First-principles data

When intermetallic Y2Zn2Cd (P4/mbm, no. 127) is calculated with HSEsol, the volume is 22.3 Å³/atom.